| Formula | Symmetry | System | Theory | Remark | Highest zone-center phonon frequency [cm-1] |
|---|---|---|---|---|---|
| L12 TiPd3 | - | +2% (001) biaxial strain | PBEsol | without LO-TO splitting | 217 |
| eskolaite (Cr2O3) | - | - | r2SCAN | not the ground state; without LO-TO splitting | 653 |
| Cu1 In1 Pt2 | Cmmm | - | PET-MAD-S 1.6 (machine-learned potential) | without LO-TO splitting | 210 |
| Cd3 Hg2 S4 Te1 | Imm2 | +1.5% (100) biaxial strain | PBEsol | without LO-TO splitting | 264 |
| Hg3Zn5S5Se3 | P3m1 | +2.4% biaxial strain in the (0001) plane | PET-OMAD-S (machine-learned potential) | without LO-TO splitting | 317 |
| Hf3NiN | Cmcm | - | PBEsol | without LO-TO splitting | 521 |
| Au2AgZn | P4/mmm | at 8 GPa | PBEsol | without LO-TO splitting | 201 |
| Al3PAsSb | C2221 | at 3 GPa | r2SCAN | without LO-TO splitting | 442 |
| Al3 Cu1 P2 Se2 | P-4m2 | +2% (001) biaxial strain | r2SCAN+D3(BJ)-ATM | without LO-TO splitting | 443 |
| Nb6PtAl | Pm-3 | - | HSE12s | without LO-TO splitting | 304 |
| Sr2Zn2In2GaPb3 | C2 | - | PET-OMat-S (machine-learned potential) | without LO-TO splitting | 185 |
| CaGaH5 | F-43m | - | PBEsol | without LO-TO splitting | 1828 |